{"formula": "amorphous InGaZnO4", "case": "O atom (bonded to 1 In, 1 Ga and 1 Zn; 3.54 Å from the defect) at an O vacancy (charge 0; the missing O was bonded to 2 In and 1 Ga; nearest metals In at 1.9 Å, In at 1.9 Å, Ga at 3.0 Å, In at 3.1 Å and Ga at 3.5 Å)", "xc": "LAK on r²SCAN geometries", "remark": "such values missed their lab check; a learned potential made the glass", "¹⁷O quadrupole coupling constant (C_Q) [MHz]": 4.75}